compound  symmetry  functional  calculated least direct gap [eV]
lithium gold sulfide (Li3AuS2)  Ibam, orthorhombic  hybrid DFT (HSE06)  2.75
Ba3AsN  P6_3/m, hexagonal  hybrid DFT (HSE06)  1.70